Computed values

We ran DD-PBE0 on HSE06 geometries on Hf on Al's site next to Mg on Al's site in wurtzite AlN (P63mc) (charge -1, spin 1/2, about Cs symmetry, nucleus: Mg with 4 N at 2.01 to 2.07 Å, part of the defect, 3.11 Å from the atom with the most spin) and found that its ²⁵Mg nuclear quadrupole coupling constant is 5.52 MHz and its integrated spin magnetization in the atom's Voronoi volume is 0.000 electrons.

We ran r2SCAN on HSE06 geometries on the complex formed by magnesium incorporated on the hafnium sublattice and carbon incorporated on the oxygen sublattice in polar orthorhombic HfO₂ (Pca2₁, #29) (charge +1, spin 1/2, on the O site with 3 Hf at a mean 2.10 Å, about C1 symmetry, nucleus: Mg with 6 O at 1.96 to 2.34 Å and 1 C at 2.22 Å, part of the defect, 2.22 Å from the atom with the most spin) (remark: the electron may be partly the host's own; the sign means little, as η is near 1) and found that its ²⁵Mg nuclear quadrupole coupling constant is -8.61 MHz.

We ran harmonic transition-state theory on RPBE//rev-vdW-DF2 on the reaction Ru(MeCp)2* → Ru(MeCp)* + (MeCp)* on Ru(0001) precovered with 1.3 (MeCp) per nm² (1.59 nm² cell) (remark: DFT didn't follow the whole path; may be too fast, as any rise to the separated fragments isn't counted; the reactant is unbound in this method, so this means little) and found that its log10 of the rate constant of the forward reaction in s⁻¹ at 200 °C is -3.2, its log10 of the rate constant of the forward reaction in s⁻¹ at 300 °C is -0.3 and its log10 of the rate constant of the forward reaction in s⁻¹ at 400 °C is 1.7.

We ran harmonic transition-state theory on r2SCAN+rVV10//rev-vdW-DF2 on SiF₂I(ads) → SiFI(ads) + F(ads) on HfSi(210) (Si termination, b < c < a setting) (remark: the same calculation in rev-vdW-DF2 missed its lab check on barriers) and found that its log10 of the rate constant of the forward reaction in s⁻¹ at 200 °C is 8.3, its log10 of the rate constant of the forward reaction in s⁻¹ at 300 °C is 9.1, its log10 of the rate constant of the forward reaction in s⁻¹ at 400 °C is 9.7 and its log₁₀(k_−1/s⁻¹), reverse step, per site with θ = 1 for each reacting adsorbate, T = 300 °C is 9.4.

We ran DFT-LDA on antipolar Pbca ZrO₂ co-doped with 3.12% La on the cation sublattice and 1.56% Cl on the anion sublattice (stress-free, one quasi-random Zr31LaO63Cl cell) (remark: not checked against measurements) and found that its theoretical E_g (counting any defect levels) is 3.6 eV.

We ran HSE on a Ga dangling bond (backed by two As and one O) with Si in place of the Ga near the interface of Al2O3 on cation-terminated In0.5Ga0.5As(001) (0.3 Å into the In0.5Ga0.5As from interface 2, the lower cation-terminated (001) face of In0.5Ga0.5As against Al2O3) (remark: one site in one model; shallow levels aren't counted) and found that its charge state with minimum formation energy at the In₀.₅Ga₀.₅As VBM is 2 e and its lowest-energy charge state with the Fermi level at the In₀.₅Ga₀.₅As CBM is 1 e.

When In on Hf's site near the interface of amorphous HfO2 on amorphous InGaZnO4 (2.1 Å into the amorphous HfO2 from interface 1, at a site bonded to 7 O) is calculated with HISS (remark: one site in one model; shallow levels aren't counted), the stable charge state at the a-InGaZnO₄ VBM is 1 e and the q(E_F = E_CBM), a-InGaZnO₄ is -1 e.

When rock-salt Zn₀.₆₇Mg₀.₃₃O with 8.33% Ga substitution and 4.17% compensating cation vacancies (both per cation site) (stress-free, one quasi-random Zn26Mg16Ga4O48 cell) is calculated with r2SCAN+rVV10 (remark: not checked against measurements), the a-axis length is 4.224 Å.

When the band of the bend of OH bonded to two Al (the 2nd highest in wavenumber of 7 such; 2 modes per cell) at the reacting site before the step O-H* + (O)2MoF4* → (O)3MoF3* + HF (earlier: MoF6 binds at O-H and loses F as HF, then the grafted group loses F as HF to another O-H) on hydroxylated α-Al2O3(0001), with 15.3 bridging OH per nm² (1.4 nm² cell) is calculated with GGA-PBEsol (remark: not checked against measurements), the infrared intensity per cell for polarization perpendicular to the surface is 5.9 km/mol.

When an unsupported 1.11-nm-thick nanosheet with (001) faces, made of NiSi (Pnma, #62) (16 atomic layers, both faces Si-terminated and cut 0.59 Å above the next Ni layer, with 5.9 H atoms/nm² adsorbed in an ordered layer on the top face) is calculated with PBEsol on rescaled r2SCAN geometries, the DOS at E_F per conductor atom is 0.377 states/(eV atom).

We ran DFT-LDA on rutile-type TiO₂ with 2 substitutional Y on the Ti sublattice and 1 vacancy on the O sublattice per 8-formula-unit cell (lowest arrangement found, (110) film clamped to the lattice of MoO2, space group C2, the ideal rutile cell's axes a ≤ b) (remark: not checked against measurements; the rutile cell is partly reconstructed; functionals give different space groups; for one orientation of the dopants; the film keeps a shear from its dopants' order) and found that its unit-cell dimension a is 5.103 Å, its b is 5.103 Å and its c-axis length is 2.763 Å.

When the ligand-exchange reaction SiH₂(CH₃)[N(CH₃)₂] + AlH₃ → SiH₃N(CH₃)₂ + AlH₂(CH₃) in the gas phase is calculated with transition-state theory with Eckart tunneling on PBE0-D3(BJ)//ωB97X-D3(BJ) (remark: not checked against measurements), the log10 of the high-pressure-limit rate constant (cm³ molecule⁻¹ s⁻¹) at 100 °C is -20.5, the log10 of the high-pressure-limit rate constant (cm³ molecule⁻¹ s⁻¹) at 200 °C is -19.2, the log10 of the high-pressure-limit rate constant (cm³ molecule⁻¹ s⁻¹) at 300 °C is -18.3 and the log10 of the high-pressure-limit rate constant (cm³ molecule⁻¹ s⁻¹) at 400 °C is -17.7.

We ran r²SCAN on rutile GeO2 (P42/mnm) with Sn on 6.25% of the Ge sites (2.2×10²¹ cm⁻³) (periodic array of neutral dopants, at the undoped r2SCAN lattice) (remark: not checked against measurements) and found that its average relative change in lattice parameter for an unconstrained cell is 0.626 %, its eigenstrain along the c axis is 0.765 %, its stress-free strain perpendicular to c is 0.556 %, its dopant lattice expansion coefficient β = (Δa/a)/N is 2.80 Å3 and its theoretical change in E_g due only to the lattice strain from the dopants is -0.267 eV.

We ran HSE on oxygen vacancy in amorphous indium–germanium oxide (In:Ge atomic ratio 5:1) (mean over 6 sites with 2 In + 1 Ge around the O site) (remark: a learned potential made the glass; not checked against measurements; the RPA puts such levels lower in energy; some of its traps are shallow in r2SCAN, and may ionise in a larger cell; leaves out sites that trap nothing; at some sites another trap is over 1 eV lower) and found that its transition level (+2/0) below E_c is -0.25 eV, its trap depth below E_C of the (+2/0) level, after any downhill migration hop in each charge state is -0.21 eV and its ε(+2/0) below the CBM, with both charge states at the same site is -0.24 eV.

When the complex formed by zirconium incorporated on the silicon sublattice and gallium incorporated on the silicon sublattice in quartz (SiO₂) (P3₂21, #154) (net spin 2 μB at charge +1 and 1 μB at charge 0, in a metastable form at charge 0) is calculated with HSE (remark: it has rearranged away from the named sites; the same atoms are lower as another defect), the configuration-coordinate difference ΔQ between the q = +1 and q = 0 equilibrium geometries is 14.41 amu^½ Å and the largest single-atom relaxation between charge states +1 and 0 is 1.29 Å.

We ran harmonic transition-state theory on RPBE//rev-vdW-DF2 on the reaction W(CH3C(CH2)(CH3)N)((CH3)3CN)(N(CH3)2)2* → W((CH3)3CN)(N(CH3)2)2* + CH3C(CH2)(CH3)N* on W(110) (remark: the barrier may be far too high, as the top wasn't joined to the reactant; no saddle, as the path falls straight to the products) and found that its log10 of the rate constant of the forward reaction in s⁻¹ at 200 °C is 4.7, its log10 of the rate constant of the forward reaction in s⁻¹ at 300 °C is 6.2, its log10 of the rate constant of the forward reaction in s⁻¹ at 400 °C is 7.2 and its log₁₀(k_−1/s⁻¹), reverse step, per site with θ = 1 for each reacting adsorbate, T = 300 °C is -9.0.

When Al(C₂H₅)₂Cl* → Al(C₂H₅)₂* + Cl* over the clean Al-terminated D023-ZrAl₃(110) surface is calculated with harmonic transition-state theory on RPBE//rev-vdW-DF2 (remark: a reactant or product has no intact minimum), the log10 of the rate constant of the forward reaction in s⁻¹ at 200 °C is 11.7, the log10 of the rate constant of the forward reaction in s⁻¹ at 300 °C is 11.9, the log10 of the rate constant of the forward reaction in s⁻¹ at 400 °C is 12.0 and the common logarithm of the reaction probability per molecule striking the surface from the gas at 300 °C is -2.0.

We ran ωB97X-D3(BJ) on the reactant complex of the gas-phase protolysis W((CH3)3CN)2(N(CH3)2)2 + HCOOH → W((CH3)3CN)2(N(CH3)2)(HCOO) + HN(CH3)2 (singlet) and found that its H-N bond distance (bond that forms during the reaction) is 1.71 Å and its H-N Mayer bond order (bond formed by the reaction) is 0.12.

We ran ωB97M-V/SMD//B3LYP-D4 on the second transition state in the aqueous cleavage of the Si-C bond of SiF3-C6H5 (a cluster model of a low-k film, as made or after a plasma) by OH⁻ (3 further explicit waters, etchant at 1 mol/L, associative path; at this point: Si-O forms) and found that its Wiberg index of the scissile Si–C bond to the leaving group is 0.70, its IAO atomic charge at the Si centre is 1.89 e, its IAO partial charge of the leaving carbon atom is -0.41 e and its WBI(Si–O, forming) is 0.05.

We ran LAK on r2SCAN geometries on an O atom (bonded to 1 Ga and 2 Zn; 3.06 Å from the defect) at an O vacancy holding one H (charge -1; as H on metal; the missing O was bonded to 3 Ga; nearest metals Ga at 1.5 Å, Ga at 2.0 Å, Zn at 2.7 Å, Ga at 2.8 Å and Zn at 3.4 Å) in Ga-Zn-O in the amorphous phase (Ga:Zn at. ratio 2:1) (remark: such values missed their lab check; a learned potential made the glass; metals trap two of the electrons) and found that its ¹⁷O quadrupole coupling C_Q (eQV_zz/h) is 4.18 MHz.

When the second transition state in the aqueous cleavage of the B-O bond of BF2-OSi(OH)3 (a cluster model of borosilicate glass) by HF with HCl (3 further explicit waters, etchant at 1 mol/L, its parts already together, associative path; at this point: H transfer) is calculated with B3LYP-D4/C-PCM, the r(B–O_leaving) is 1.525 Å and the imaginary-mode frequency ν_i (magnitude) is 350 cm⁻¹.

When F_O in amorphous In-Ga-Zn-O (In:Ga:Zn = 4:1:1) (at an O site originally bonded to In at 2.05 Å, In at 2.18 Å, In at 2.26 Å, In at 2.46 Å) is calculated with HSE06 (relaxed in HSE06) (remark: a learned potential made the glass; not checked against measurements; one site in one model), the ΔE for filling V_O with ½F₂ (q = +2 → +1, E_F = E_CBM, negative if favorable) is -3.57 eV.

When the complex formed by tin incorporated on the gallium sublattice and nitrogen incorporated on the oxygen sublattice in β-Ga₂O₃ (charge +1, spin 1/2, on the Ga site with 6 O at a mean 2.00 Å and the O site with 3 Ga at a mean 1.87 Å, about Cs symmetry, nucleus: Sn with 5 O at 2.03 to 2.11 Å and 1 N at 2.05 Å, part of the defect, 2.05 Å from the atom with the most spin) is calculated with PBEsol on HSE06 geometries, the integrated spin magnetization in the atom's Voronoi volume is -0.002 electrons.

When the reaction Al(CH3)2Cl* → Al(CH3)2* + Cl* on Al-terminated Al3Ta(110) precovered with 15.1 F per nm² (1.4 nm² cell) is calculated with optB88-vdW//rev-vdW-DF2 (remark: the same calculation in rev-vdW-DF2 missed its lab check on clean surfaces' barriers; the layer has a lower arrangement that the search missed; the surface itself rearranges; counts from the reactant's rearranged layer; the search may have missed a lower arrangement of the layer; may include a further rebuilding of the surface; any barrier to entering the layer is left out), the transition-state energy referenced to the vapor-phase reactant is -2.04 eV.

When the complex formed by titanium incorporated on the molybdenum sublattice and selenium incorporated on the sulfur sublattice in molybdenite (MoS₂) (P6₃/mmc, #194) (2H polytype, at the measured lattice, charge -2) is calculated with r²SCAN (remark: such values missed their lab check, which had only other elements), the initial-state contribution to the S 2p XPS binding-energy shift from the pristine crystal, averaged over 3 atoms 2.5 Å from the defect centre is -1.32 eV, the initial-state contribution to the Mo 3d XPS binding-energy shift from the pristine crystal, averaged over 2 atoms 2.6 Å from the defect centre is -1.02 eV, the average initial-state S 2p core-level shift (CLS, binding-energy scale) from pristine bulk for 2 atoms in the shell 3.4 Å from the defect center, lower in value of the shell's 2 environments is -1.34 eV, the mean S 2p BE shift vs. defect-free bulk in the initial-state approximation (2 atoms 3.4 Å from the defect centre, higher-valued of 2 groups at this distance) is -0.76 eV, the initial-state contribution to the Mo 3d XPS binding-energy shift from the pristine crystal, averaged over 2 atoms 3.4 Å from the defect centre is -0.95 eV and the initial-state contribution to the S 2p XPS binding-energy shift from the pristine crystal, averaged over 2 atoms 4.1 Å from the defect centre is -0.69 eV.

We ran ωB97M-V/SMD//B3LYP-D4 on Ge-H cleavage, Ge(GeH₃)₃-H cluster for Ge, OH⁻ with N(CH₃)₄⁺, aqueous (3 further explicit waters, etchant at 1 mol/L, its parts already together, direct path with no adduct) (remark: this method missed its lab check; ωB97M-V's barriers for Ge and SiGe are far above those from measured etch rates) and found that its free energy of activation ΔG_act (25 °C, max. rise from reactants or any prior minimum) is 113.8 kJ mol⁻¹ and its per-bond log10 TST rate (rate in s⁻¹) for 1 M preassociated etchant at T = 25 °C is -7.1.

We ran HSE06 on r2SCAN geometries on an O atom (bonded to 3 Ga at 1.86 to 1.96 Å) (the 2nd highest in coupling of 3 such) in Ga-Zn-O in the amorphous phase (Ga:Zn at. ratio 5:1) (defect-free, quenched sample 8) (remark: such values missed their lab check; a learned potential made the glass) and found that its ¹⁷O quadrupole coupling C_Q (eQV_zz/h) is 6.12 MHz.

When F randomly substituted for Mo in Mo (Im3̄m, #229) (3.0 per 100 lattice sites) is calculated with GGA-PBEsol (remark: many defects may have changed form on relaxing), the crystal density is 10.3 g/cm3 and the (V − V_perfect)/V_perfect at equal number of lattice sites (uncertainty ≥ 0.5 pp) is -0.4 %.

When La_Al point defect in a-Al₂O₃ sandwiched by Ru(0001) contacts (4.1 Å from the electrode's outer plane at interface 1, in the amorphous Al2O3, at a site bonded to 5 O, 10.5×10¹³ per cm²) is calculated with LAK (remark: one site in one model; the defect moves or rebonds away from this site; not checked against measurements), the formation energy at the electrode's Fermi level (against double hcp La and fcc Al) is -1.39 eV.

We ran r²SCAN on Hf on Si's site near the interface of Si4O5N2 on Si(001) (1.7 Å into the amorphous Si4O5N2 from interface 2, at a site bonded to 1 N + 3 O) (remark: one site in one model; shallow levels aren't counted) and found that its defect charge stable across the Si bandgap is 0.00 e.

We ran r²SCAN on F on O's site next to interstitial H in cubic Sc2O3 (Ia-3) (charge 0, C1 symmetry, local vibrational mode: the 2nd highest of 3) and found that its kinetic energy distribution (KED) fraction for the H atom in the defect is 0.97 and its angular deviation from ⟨110⟩ of the motion of the hydrogen atom in the defect is 5 deg.

When an O vacancy near the amorphous SiO₂/β-Ga₂O₃(2̄01) interface (0.4 Å into the amorphous SiO2 from interface 2, at a site bonded to 2 Ga + 1 Si) is calculated with HSE (remark: one site in one model; this method missed its lab check), the A_iso(69Ga) of the atom with the highest spin population, q = +1 is 4927.6 MHz.